Al6 Co1 Ni1 Pt2 in Pm, #6 was studied in DFT-r2SCAN, where its enthalpy of formation equals -0.8 eV/atom.

Within BLYP, Sn5BiSb4 in I4/mmm (remark: doubtful: it includes the strain energy of another functional's geometry) is found to have an enthalpy of formation of 0.2 eV/atom.

Within DFT-r2SCAN, Tl2MnSnCl6 in R-3 (remark: not the ground state; doubtful: it includes the strain energy of another functional's geometry) is found to have an enthalpy of formation of -1.3 eV/atom.

Within PET-OMat-S (machine-learned potential), C4 Ge2 Pb1 Si3 Sn2 in P1, #1 is found to have an enthalpy of formation of 0.6 eV/atom.

Ba2SrMg3O6 in C2 was studied in LAK, where its enthalpy of formation equals -2.9 eV/atom.

Hf5Ga in Cmmm was studied in DFT (LDA) (remark: doubtful: it includes the strain energy of another functional's geometry), where its enthalpy of formation equals -0.1 eV/atom.

Within AM05, ordered CaTa1.5Nb0.5Ru3 in I4mm, #107 (remark: doubtful: it includes the strain energy of another functional's geometry) is found to have an enthalpy of formation of -0.2 eV/atom.

Cd1 Hg6 S4 Se1 Te2 in Cm, #8 was studied in r²SCAN+D3(BJ)-ATM+SOC (remark: doubtful: it includes the strain energy of another functional's geometry), where its enthalpy of formation equals -0.3 eV/atom.

Within DFT-HSE06, Nb2 Ni7 in C2/m, #12 (remark: doubtful: this method may have relaxed the cell to another structure than the given one) is found to have an enthalpy of formation of -0.1 eV/atom.

Al4 Fe3 Mn4 Ti4 V1 in P-43m, #215 was studied in BEEF-vdW (remark: doubtful: it includes the strain energy of another functional's geometry), where its enthalpy of formation equals -0.3 eV/atom.

C2 Mo3 N2 Ta1 in P-6m2, #187 was studied in DFT-r2SCAN, where its enthalpy of formation equals -0.5 eV/atom.

Within DFT-r2SCAN, C4 Mo3 Ta1 in Pm-3m, #221 is found to have an enthalpy of formation of -0.1 eV/atom.

ordered Hf1.5Zr0.5Ni3 in Cm, #8 was studied in DFT (LDA) (remark: doubtful: it includes the strain energy of another functional's geometry), where its enthalpy of formation equals -0.4 eV/atom.

Within revTPSS, RuAsSe in P21/c (remark: doubtful: it includes the strain energy of another functional's geometry) is found to have an enthalpy of formation of -0.4 eV/atom.

Within PET-OMat-S (machine-learned potential), In3 S2 Se2 in C2/m, #12 is found to have an enthalpy of formation of -0.5 eV/atom.

ordered FeSbSe0.75S0.25 in P1, #1 was studied in DFT-HSE06, where its enthalpy of formation equals 0.0 eV/atom.

strontium arsenide (Sr3As2) in P-3m1, #164 was studied in WC (remark: doubtful: it includes the strain energy of another functional's geometry), where its enthalpy of formation equals -1.2 eV/atom. Measurements on Sr3As2 (phase not stated) find a formation enthalpy of -147.3 kcal/mol (298 K).

Cu1 Zn6 Zr2 in P-3m1, #164 was studied in PET-OMAD-S (machine-learned potential), where its enthalpy of formation equals -0.2 eV/atom.

Cr1 In1 O2 in R-3m, #166 was studied in DFT-HSE06 (remark: doubtful: it includes the strain energy of another functional's geometry), where its enthalpy of formation equals -1.8 eV/atom.

Ca3 Se4 Sn1 in Pm-3m, #221 was studied in PET-MAD-S 1.6 (machine-learned potential), where its enthalpy of formation equals -1.8 eV/atom.

ordered Ta8CuAuAl1.5Ga0.5 in I422, #97 was studied in DFT-r2SCAN, where its enthalpy of formation equals -0.1 eV/atom.

Ba2 Br3 I3 Pb1 in P-62m, #189 was studied in DFT-r2SCAN, where its enthalpy of formation equals -2.0 eV/atom.

Within DFT-r2SCAN, F1 La2 N1 Se1 in C2/m, #12 is found to have an enthalpy of formation of -2.7 eV/atom.

aluminum selenide (Al2Se3) in P3m1, #156 was studied in r²SCAN+rVV10, where its enthalpy of formation equals -1.0 eV/atom. Experiment gives Al2Se3 (phase not stated) a formation enthalpy of -135 kcal/mol (298 K).